Within SevenNet-l3i5 (machine-learned potential), Sr4TeSe3 (space group R-3m) is found to have a lowest q = 0 optical phonon frequency ν_opt (minus sign if imaginary) of 49.50 cm-1. Within optB88-vdW, CuZn₅ (space group R32) is found to have a lowest q = 0 optical phonon frequency ν_opt (minus sign if imaginary) of 138.0 cm-1. AuInSnZr (space group Pmmm) was studied in PET-OMat-S (machine-learned potential), where its lowest q = 0 optical phonon frequency ν_opt (minus sign if imaginary) equals 54.67 cm-1. Within SevenNet-l3i5 (machine-learned potential), Cr₆N₂PdPt (space group Fm-3m) is found to have a lowest q = 0 optical phonon frequency ν_opt (minus sign if imaginary) of -131.0 cm-1. PbCd3S4 (space group Cm) was studied in r²SCAN, where its lowest q = 0 optical phonon frequency ν_opt (minus sign if imaginary) equals 32.96 cm-1. Within PET-OMat-S (machine-learned potential), Ga₄NP₂Sb (space group Pmm2) is found to have a lowest q = 0 optical phonon frequency ν_opt (minus sign if imaginary) of 55.80 cm-1. Mg2SnSiAs4 (space group I-4) was studied in BEEF-vdW, where its lowest q = 0 optical phonon frequency ν_opt (minus sign if imaginary) equals 69.74 cm-1. Within r²SCAN, BrCd₂Cl₅Cs₂ (space group Cm) (on the lattice of Cs2Pb2BrCl5) is found to have a lowest q = 0 optical phonon frequency ν_opt (minus sign if imaginary) of -44.58 cm-1, a relative permittivity ε_r (electronic contribution, averaged over directions) of 2.896 and an orientationally averaged refractive index in the long-wavelength limit of 1.702. BInN₂ (space group P-4m2) (+0.75% biaxial strain in the (110) plane) was studied in GGA-PBEsol, where its lowest q = 0 optical phonon frequency ν_opt (minus sign if imaginary) equals 239.2 cm-1, its average κ_L at 300 K equals 36.07 W m-1 K-1, its κ_ph(300 K) perpendicular to the c axis equals 39.30 W m-1 K-1, its phonon thermal conductivity along the c-axis at 300 K equals 29.60 W m-1 K-1 and its directionally averaged lattice thermal conductivity at 300 K without isotope scattering equals 36.38 W m-1 K-1. Within r²SCAN, Li2AcInSe3S (space group Cm) is found to have a lowest q = 0 optical phonon frequency ν_opt (minus sign if imaginary) of 67.70 cm-1, a relative permittivity ε_r (electronic contribution, averaged over directions) of 5.919 and an orientationally averaged refractive index in the long-wavelength limit of 2.433. Within SevenNet-0 (machine-learned potential), FNa₃O₄Se (space group P-43m) is found to have a lowest q = 0 optical phonon frequency ν_opt (minus sign if imaginary) of 103.0 cm-1. Cd₂O₆SbY (space group R3) (+1.5% shear strain between [0001] and [11-20]) was studied in MACE-MPA-0 (machine-learned potential), where its lowest q = 0 optical phonon frequency ν_opt (minus sign if imaginary) equals 80.23 cm-1. As₂CaZn₂ (space group P-3m1) (-3% biaxial strain in the (0001) plane) was studied in GGA-PBEsol, where its lowest q = 0 optical phonon frequency ν_opt (minus sign if imaginary) equals 71.91 cm-1, its average κ_L at 300 K equals 5.154 W m-1 K-1, its κ_ph(300 K) perpendicular to the c axis equals 5.856 W m-1 K-1, its phonon thermal conductivity along the c-axis at 300 K equals 3.750 W m-1 K-1 and its directionally averaged lattice thermal conductivity at 300 K without isotope scattering equals 5.208 W m-1 K-1. OSc₃Ta (space group Pm-3m) was studied in DFT-LDA, where its lowest q = 0 optical phonon frequency ν_opt (minus sign if imaginary) equals 123.8 cm-1. Within GGA-PBEsol, In2GaAsSb2 (space group P3m1) (+1.5% biaxial strain in the (0001) plane) is found to have a lowest q = 0 optical phonon frequency ν_opt (minus sign if imaginary) of 24.30 cm-1. C₄HfV₃ (space group Pmm2) was studied in PET-OMat-S (machine-learned potential), where its lowest q = 0 optical phonon frequency ν_opt (minus sign if imaginary) equals 108.6 cm-1. Within r²SCAN, Cl₆LiRbSn (space group P312) (at 4 GPa) is found to have a lowest q = 0 optical phonon frequency ν_opt (minus sign if imaginary) of 11.82 cm-1, a relative permittivity ε_r (electronic contribution, averaged over directions) of 2.880, an orientationally averaged refractive index in the long-wavelength limit of 1.697 and an optical birefringence (extraordinary minus ordinary) of -0.048. AgIn₂Li (space group Fm-3m) was studied in r²SCAN, where its lowest q = 0 optical phonon frequency ν_opt (minus sign if imaginary) equals 95.61 cm-1. Ca₃S₅Se₃Zn₅ (space group P3m1) was studied in PET-OMat-S+D3(BJ) (machine-learned potential), where its lowest q = 0 optical phonon frequency ν_opt (minus sign if imaginary) equals -30.24 cm-1. Within GGA-PBEsol, CuPdScY (space group F-43m) is found to have a lowest q = 0 optical phonon frequency ν_opt (minus sign if imaginary) of 70.89 cm-1, a λ of 0.623 and an electronic mean free path ℓ at 300 K of 3.700 nm. AlC₂Hf (space group P4/mmm) (+2.4% uniaxial strain along [001]) was studied in WC, where its lowest q = 0 optical phonon frequency ν_opt (minus sign if imaginary) equals 122.4 cm-1. Within MACE-MPA-0+D3(BJ) (machine-learned potential), AlKO₂ (space group Pna2₁) is found to have a lowest q = 0 optical phonon frequency ν_opt (minus sign if imaginary) of 67.70 cm-1. Within rVV10, SeTe₂ (space group P1) (remark: doubtful: the cells may differ in a second way, such as a distortion that only some of them made, so their differences needn't come from the stated change) is found to have a lowest q = 0 optical phonon frequency ν_opt (minus sign if imaginary) of 45.49 cm-1. Within PET-OMAD-S (machine-learned potential), N₄Sn₃ (space group R-3m) is found to have a lowest q = 0 optical phonon frequency ν_opt (minus sign if imaginary) of -73.35 cm-1.